First-principles data

Formula; Symmetry; Case; Theory; Remark; Result
YRuCo2Ga4; R-3m; point defect Sn_Ga (13-fold site), 1 in every 16 substituted; r2SCAN+SOC; -; near-Fermi-level density of states (DOS, window half-width ≈ 0.4 eV) 0.518 states/eV per atom
CsNaPo; P4/nmm; (100) facet, thickness t = 13.4 Å; PET-MAD-S 1.6 (machine-learned potential); -; surface energy 0.32 J/m2
tantalum diarsenide; C2/m; point defect Zr_Ta, x_Zr = 10%; HSE06; -; calculated energy gap between occupied and unoccupied states 0.000 eV
YScInN3; Pmmn; -; SCAN+rVV10; doubtful; directional harmonic mean hole mass ⟨1/mh*⟩⁻¹ 0.577 mₑ
In4Ga3P6As; Imm2; point defect Sb_P (site 6 of 6), 1 in every 12 substituted; vdW-DF3-opt2; doubtful: it includes the strain energy of another functional's geometry; substitutional energy 0.64 eV
La4SbSe3; Pmmm; -; vdW-DF2; -; calculated energy band gap 0.00 eV
La3Cr2N6; I4/mmm; -; PBEsol+SOC; doubtful; largest local magnetic moment (spin contribution) 0.073 Bohr magnetons
GaAl3B2As6; P3m1; Ge substituting for As (site 3 of 6), 1 in 24; HSE06; -; "calculated width of the largest electronic gap close to EF 0.663 eV; calculated energy gap between occupied and unoccupied states 0.000 eV"
Ga6Al2N5P3; Cm; As substituting for P (site 3 of 3), 1 in 6; HISS; -; near-Fermi-level density of states (DOS, window half-width ≈ 0.4 eV) 0.010 states/eV per atom
CuGeAsS; R3m; (11-20) facet, thickness t = 9.6 Å; r2SCAN-L; doubtful: it includes the strain energy of another functional's geometry; surface energy 0.58 J/m2
InGa3N2As2; Cm; (010) facet, thickness t = 5.4 Å; r2SCAN; -; EA 4.52 eV
Rb2MgZn2Se4; C2/m; (010) surface, 4.0 Å film; HSE06; -; "average nearest-neighbor distance 2.570 angstrom; z_max − z_min of the slab's atomic positions 2.634 angstrom; shortest interatomic distance 2.323 angstrom"
Nb8Mn3Fe5; Pm-3m; -; HSE06; doubtful: it includes the strain energy of another functional's geometry; formation enthalpy 0.27 eV/atom
HgZnSe2; Pmn21; neutral Se vacancy (next to 3 Hg and 1 Zn), 32-atom cell, from the pure elements; HSE06; doubtful: it includes the strain energy of another functional's geometry; energy of formation 1.70 eV
CsHIF7; P-1; -; DD-r2SCANH; -; "calculated width of the largest electronic gap close to EF 9.752 eV; calculated energy gap between occupied and unoccupied states 9.752 eV"
SrCaAg2; -; (110) film, about 11 Å thick; r2SCAN; -; near-Fermi-level density of states (DOS, window half-width ≈ 0.2 eV) 0.721 states/eV per atom
SrNi2Si2N; I4/mmm; (100) surface, 9.5 Å film; vdW-DF2; -; workfunction 3.94 eV
Pt2PdSi4; R-3m; -; PBEsol; -; "near-Fermi-level density of states (DOS, window half-width ≈ 0.2 eV) 0.332 states/eV per atom; polycrystalline shear modulus in the Voigt-Reuss-Hill approximation 39.41 GPa; Young's modulus (Voigt–Reuss–Hill average) 109.8 GPa; elastic stiffness c11 210.0 GPa; elastic stiffness c12 171.6 GPa; elastic stiffness c13 108.2 GPa"
Bi3S4; R-3m; point defect Se_S (3-fold site), 1 in every 16 substituted; LDA; -; substitutional energy 0.05 eV
Au2AgAl; P4/mmm; point defect Ag_Au×, 32 atoms per supercell, pure elements as reference; r2SCAN; -; energy of formation 0.34 eV
WMoGe4; P4/mmm; (110) facet, thickness t = 11.7 Å; HSEsol; -; calculated energy band gap 0.00 eV
Y2MnAuC; P4/mmm; point defect B_C, 1 in every 6 substituted; PBEsol+DMFT; -; "largest local d moment surviving at long times in the paramagnet 2.946 Bohr magnetons; instantaneous d-shell moment (maximum over sites) 3.243 Bohr magnetons"
SrAl2TiO6; C2/c; (010) facet, thickness t = 11.0 Å; PBEsol; -; surface energy 1.99 J/m2
AuGaSe2; P42/m; (101) facet, thickness t = 17.6 Å; HSEsol; -; ionization potential 6.60 eV
Nb5CrMn4; P4/mmm; (110) surface, 8.6 Å film; PBEsol; -; calculated energy band gap 0.00 eV
TiAu3Zn3; R-3; (10-11) facet, thickness t = 11.0 Å; HSE06; -; calculated energy band gap 0.00 eV
SnSi6CGe6; P1; point defect v_Ge× (site 2 of 6), 28 atoms per supercell, pure elements as reference; HSE06; doubtful: it includes the strain energy of another functional's geometry; energy of formation 3.07 eV
Al2SiGeO6; P31m; -; r2SCAN; -; CBM effective mass 0.47 mₑ
Zr7C2N5; P-1; -; HSE06; -; near-Fermi-level density of states (DOS, window half-width ≈ 0.4 eV) 0.253 states/eV per atom
Ru2Co3; -; (001)-cut slab, film thickness ~13 Å, {110}-oriented with respect to the parent cubic axes, Cu in place of the outermost Ru; r2SCAN; doubtful; workfunction 4.47 eV
V2Ir3Al; P4/mmm; point defect In_Al, 1 in every 4 substituted; AM05; doubtful: it includes the strain energy of another functional's geometry; substitutional energy 2.27 eV
Zr2TiS6; C2/m; free-standing 2D crystal, 2-layer; rVV10; -; EA 5.75 eV